LDA gives a sheet of Sr3SO6 a theoretical E_g of 2.53 eV.
PET-OMAD-S (machine-learned potential) predicts that Sb4Te3Se3 [Cm] (-2.25% biaxial strain in the (001) plane, other dimensions held) has an energy relative to the unstrained structure of 7.581 meV/atom and an avg. in-plane stress (+ = tension) of -2.063 GPa.
PBEsol gives Al2TiHf3C2 [No. 164] (P-3m1 site ordering, fraction of unlike pairs = 0%) a DOS near E_F (about ±0.4 eV) of 0.353 states/eV per atom and an energy relative to the P3m1 ordering of 1.316 meV/atom.
PBE gives Ge (remark: without LO-TO splitting) a maximum zone-center phonon frequency (no LO-TO splitting) of 275 1/cm. Measurements on it find a highest zone-centre phonon of 300.6 cm⁻¹ (diamond, Raman).
PBE+D3(BJ) gives 4H-SnSe2 [P63mc] a crystallographic density D_x of 6.003 g/cm^3, an average nearest-neighbour interatomic distance of 2.732 Å, a lattice parameter a of 3.839 Å, a unit-cell edge length c of 11.99 Å and a mean distance d_avg of the 3 nearest atoms from the Se site of 2.733 Å. In experiments on SnSe2 (trigonal, P-3m1), the density is 6.01 g/cm³.
r²SCAN predicts that multilayer Ti3C2 MXene has a formation energy of -0.87 eV/atom.
optB88-vdW predicts that YSc2InN4 [I-4m2] (+0.75% biaxial strain in the (001) plane) has an energy relative to the unstrained structure of 1.499 meV/atom and an avg. in-plane stress (+ = tension) of 2.454 GPa.
r²SCAN predicts that natrite (Na2CO3) ((001) in-plane biaxial strain of -1.5%) has a theoretical E_g of 4.85 eV.
PBEsol gives Rb2AgInBr6 [Fm-3m] (+1.2% biaxial strain in the (001) plane) an average volume per atom of 32.5 Å³ per atom.
PBE predicts that MgRbF3 [No. 221] (remark: doubtful) has a hole conductivity effective mass (directional harmonic mean) of 2.382 m0.
PBEsol predicts that Al3Cu3Ru2 [No. 187] has a DOS near E_F (about ±0.2 eV) of 0.445 states/eV per atom.
PBEsol gives Mo3TiN4 [No. 187] (-0.8% axial strain in the [11-20] direction) a DOS near E_F (about ±0.2 eV) of 0.437 states/eV per atom, an energy relative to the unstrained structure of 1.050 meV/atom and a uniaxial stress (tension positive) of -4.242 GPa.
PW91 predicts that HFeS2 [No. 63] (remark: doubtful) has a DOS near E_F (about ±0.4 eV) of 0.658 states/eV per atom.
r2SCAN+D4 predicts that zinc-blende GaN [No. 216] ((110) in-plane biaxial strain of +3%) has a hole conductivity effective mass (directional harmonic mean) of 0.357 m0, an energy relative to the unstrained structure of 25.90 meV/atom and an avg. in-plane stress (+ = tension) of 11.93 GPa. In the lab, unstrained GaN (phase not stated) shows a hole mass of 0.6 m_e (4 K).
r2SCAN+D3(BJ)-ATM gives CuAsCl4 [No. 12] (remark: doubtful) a conduction-band effective mass of 0.75 m0.
PBE+D3(BJ) predicts that TiS2 [No. 164] (+3% biaxial strain in (0001), no Poisson relaxation) has an energy relative to the unstrained structure of 15.63 meV/atom and an avg. in-plane stress (+ = tension) of 4.746 GPa.
PBEsol gives B2 HgLi (remark: without LO-TO splitting) a maximum zone-center phonon frequency (no LO-TO splitting) of 280 1/cm.
mBJ gives Ti2NiMnO6 [No. 146] a net magnetization of 0.30 μB per atom.
r²SCAN predicts that Al5P3Sb2 [No. 160] has a crystallographic density D_x of 3.283 g/cm^3, an average nearest-neighbour interatomic distance of 2.428 Å, a lattice parameter a of 4.062 Å, a unit-cell edge length c of 50.05 Å and a mean distance d_avg of the 4 nearest atoms from the Al site of 2.497 Å.
PBE gives ZnCdTe2 [No. 115] a crystallographic density D_x of 5.488 g/cm^3, an average nearest-neighbour interatomic distance of 2.736 Å, a lattice parameter a of 4.509 Å, a unit-cell edge length c of 6.445 Å and a mean distance d_avg of the 4 nearest atoms from the Te site of 2.773 Å.
WC gives a 2D sheet of CuMnSSe (remark: not the ground state) a DOS near E_F (about ±0.2 eV) of 0.556 states/eV per atom, a spin polarization near the Fermi level of 97.79 % and a maximum local spin moment of 3.373 Bohr magnetons.
PBE gives TiZr2HfSe8 [No. 115] a lowest optical phonon frequency at Γ (imaginary shown as negative) of -112.8 1/cm.
r²SCAN predicts that Ti4VN5 [R-3m] (+2.25% biaxial strain in the (11-20) plane, other dimensions held) has a DOS near E_F (about ±0.2 eV) of 0.489 states/eV per atom, an energy relative to the unstrained structure of 19.74 meV/atom and an avg. in-plane stress (+ = tension) of 14.75 GPa.
PET-OMat-S (machine-learned potential) gives 4H-SiC (P63mc before relaxation) a bulk modulus B of 213 GPa. In the lab, it shows a bulk modulus of 220 GPa (4H, 300 K).
r²SCAN gives In6NP3Sb2 [No. 156] (-1.6% axial strain in the [1-100] direction) a mean lateral strain ε_lat of 0.510 %.
rigid-ion Morse (force field) predicts that 2H-CuScO2 [No. 194] ((0001) in-plane biaxial strain of -0.8%) has an energy relative to the unstrained structure of 1.396 meV/atom and an avg. in-plane stress (+ = tension) of -2.231 GPa.
PBE gives α-Zr [No. 194] a lowest optical phonon frequency at Γ (imaginary shown as negative) of 76.41 1/cm.
PBEsol gives TiZrPb2O6 [No. 99] a formation energy of -2.48 eV/atom.
PBEsol predicts that NaCl-type SnSe has a theoretical E_g of 0.00 eV. In the lab, SnSe (B29, Pnma) shows a band gap of 0.88 eV.
LDA gives GaInNAs [No. 156] an elastic tensor component C33 of 190.8 GPa, an elastic tensor component C44 of 30.54 GPa, an isotropic Poisson ratio (VRH) of 0.315, a Vickers hardness (empirical model) of 6.109 GPa, a longitudinal acoustic velocity (polycrystalline average) of 4.949 km s⁻¹ and a S-wave velocity of the polycrystalline material of 2.572 km s⁻¹.
PET-MAD-S 1.6 (machine-learned potential) gives In2AsSb [P-4m2] a lowest optical phonon frequency at Γ (imaginary shown as negative) of 49.37 1/cm.
r2SCAN+D3(BJ) predicts that SnMoS4 [No. 187] has a lattice parameter a of 3.375 Å, a unit-cell edge length c of 12.21 Å, a crystallographic density D_x of 4.729 g/cm^3 and an average nearest-neighbour interatomic distance of 2.497 Å.